Calculated properties

* PtLi$_{2}$Ge (F$\bar{4}$3m, No. 216): r²SCAN shear modulus of elasticity 41 GPa, E 107 GPa